[DFT-PBEsol] a single W adatom on Pt(111) under 1.5% of biaxial tension (remark: not checked against measurements): hopping diffusion barrier in the easiest direction = 0.545 eV, barrier for exchange with a surface atom = 0.830 eV
[r2SCAN+rVV10] a single Pt adatom on Rh(111) under 1.5% of biaxial compression (remark: not checked against measurements; the slab's magnetism may be an artefact): hopping diffusion barrier in the easiest direction = 0.201 eV
[r2SCAN+rVV10] a single V adatom on Ag(111) (remark: this method missed its lab check on barriers): hopping diffusion barrier in the easiest direction = 0.038 eV
[DFT-PBEsol] F/Pd(100) (single adatom) (remark: the same calculation in r2SCAN+rVV10 missed its lab check on barriers): hopping diffusion barrier in the easiest direction = 0.124 eV
[RPBE] single Co adatom on Ru(0001) with Ge in a quarter of its top layer (remark: not checked against measurements; the added element's arrangement is assumed): hopping diffusion barrier in the easiest direction = 0.260 eV, barrier for exchange with a surface atom = 0.636 eV
[r2SCAN+rVV10] single Co adatom on Cu(111) with Mg in a quarter of its top layer (remark: not checked against measurements; the added element's arrangement is assumed): hopping diffusion barrier in the easiest direction = 0.703 eV
[HSE06//r2SCAN+rVV10] isolated Ge atom on the clean (10-10) surface of wurtzite-phase ZnO (remark: the same calculation in r2SCAN+rVV10 missed its lab check on barriers; the adatom is metastable, as it's lower once it enters or rearranges the surface): hopping diffusion barrier in the easiest direction = 0.251 eV, hopping diffusion barrier in the second easiest direction = 1.480 eV
[DFT-PBEsol] Ge/Mo(211) (single adatom) (remark: the same calculation in r2SCAN+rVV10 missed its lab check on barriers): hopping diffusion barrier in the easiest direction = 0.467 eV, hopping diffusion barrier in the second easiest direction = 1.735 eV, barrier for exchange with a surface atom = 1.705 eV
[DFT-PBEsol] Y/Ir(100) (single adatom) (remark: the same calculation in r2SCAN+rVV10 missed its lab check on barriers): hopping diffusion barrier in the easiest direction = 0.713 eV